According to HSE06, N on O's site in alpha-quartz SiO2 (P3221) (net spin 1 μB at charge 0 and 0 μB at charge -1) (remark: such values missed their lab check) has a luminescence band width at 0 K for capture of an electron by the defect with charge 0 of 0.73 eV and an emission linewidth at 0 K for hole capture by the -1 charge state of 0.72 eV.
At the HISS level, an Au-for-Si substitution in beta-silicon nitride (N↑ − N↓ equivalent to 2 μB at q = +1 and 1 μB at q = 0) (remark: the spin is unsure; such values missed their lab check) shows a luminescence band width at 0 K for capture of an electron by the defect with charge +1 of 0.59 eV.
According to r2SCAN, an Ir interstitial in 4H-silicon carbide (N↑ − N↓ equivalent to 1 μB at q = 0 and 0 μB at q = -1) (remark: such values missed their lab check) has a luminescence band width at 0 K for capture of an electron by the defect with charge 0 of 0.33 eV and an emission linewidth at 0 K for hole capture by the -1 charge state of 0.30 eV.
At the DD-r2SCAN level, a N interstitial in baddeleyite-type hafnium oxide (N↑ − N↓ equivalent to 1 μB at q = +2 and 0 μB at q = +1) (remark: such values missed their lab check) shows a luminescence band width at 0 K for capture of an electron by the defect with charge +2 of 0.47 eV.
At the HSE06 level, a missing N atom in wurtzite gallium nitride (P6_3mc) (N↑ − N↓ equivalent to 0 μB at q = +3 and 1 μB at q = +2) (remark: one charge is never the lowest (negative U); such values missed their lab check) shows a luminescence band width at 0 K for capture of an electron by the defect with charge +3 of 0.41 eV.
At the HISS level, an Al-for-Zr substitution in monoclinic zirconia (N↑ − N↓ equivalent to 1 μB at q = 0 and 0 μB at q = -1) (remark: the same atoms are lower as another defect; such values missed their lab check) shows a luminescence band width at 0 K for capture of an electron by the defect with charge 0 of 0.60 eV.
At the HSE06 level, the Bi–vacancy pair (E center) in diamond cubic silicon (Fd-3m) (N↑ − N↓ equivalent to 1 μB at q = 0 and 2 μB at q = -1) (remark: the spin is unsure; may be a broken-symmetry spin state; such values missed their lab check) shows a luminescence band width at 0 K for capture of an electron by the defect with charge 0 of 0.09 eV and an emission linewidth at 0 K for hole capture by the -1 charge state of 0.09 eV.
According to HSE06, Au on a lattice site in diamond-cubic germanium (Fd-3m) (N↑ − N↓ equivalent to 0 μB at q = -1 and 1 μB at q = -2) (remark: the spin is unsure; such values missed their lab check) has an emission linewidth at 0 K for hole capture by the -2 charge state of 0.07 eV.
According to r2SCAN, an As-for-O substitution in monoclinic gallium oxide (3-fold Ga-coordinated O site, mean distance 1.87 Å, total magnetic moment 1 μB for q = +2 and 0 μB for q = +1, metastable configuration for q = +2) (remark: one charge is never the lowest (negative U); such values missed their lab check) has a luminescence band width at 0 K for capture of an electron by the defect with charge +2 of 0.52 eV.
At the HISS level, a Ru interstitial in sapphire (alumina) (N↑ − N↓ equivalent to 1 μB at q = -1 and 0 μB at q = -2) (remark: one charge is never the lowest (negative U); such values missed their lab check) shows an emission linewidth at 0 K for hole capture by the -2 charge state of 0.64 eV.